Simulation summary

Calculations on intermetallic Ni₈Pt₂Zn [C2/m] with r2SCAN meta-GGA yield a nickel 3d density of states at the Fermi energy per eV per nickel atom of 1.00, a platinum 5d density of states at the Fermi energy per eV per platinum atom of 0.54 and a zinc 3d density of states at the Fermi energy per eV per zinc atom of 0.014.